ZnYSn$_2$ (No. 123), lattice fixed to that of MgYSn$_2$ | HSEsol (remark: doubtful: the k-mesh, or the interpolation on it, may be too coarse) | density of states N(E) averaged over approximately E$_F$ ± 0.2 eV 0.404 states/eV per atom | average Fermi velocity 7.338 10⁵ m/s
Rb6Au4BrCl (I4/mmm) | BEEF-vdW | Debye temperature from elastic constants 114.9 K
Heusler TaCo$_2$Al | TPSS | calculated band gap E$_g$ 0.0 eV
MoP$_2$ (No. 12), 12 GPa | PBEsol+DMFT | largest persistent d-electron local moment in the paramagnet 0.000 Bohr magnetons | largest instantaneous d-shell moment m$_{inst}$ 1.699 Bohr magnetons | quasiparticle mass renormalisation 1.051